Calculated properties

Co2Pd2Pt in I4/mmm was studied in r²SCAN, where its energy of formation equals -0.07 eV per atom. SrTiGeO5 in C2/c was studied in r²SCAN, where its energy of formation equals -2.86 eV per atom. Ta2RePd in P4/mmm, no. 123 was studied in GGA-PBE, where its density equals 16.31 g/cm³, its cohesive energy equals 7.18 eV/atom and its states at Fermi level equals 0.82 per eV per atom. chalcopyrite cadmium germanium diphosphide in I-42d, no. 122 was studied in a fit to the RPA's screening (on r²SCAN's bands), where its inverse range of the screening equals 1.23 Å⁻¹.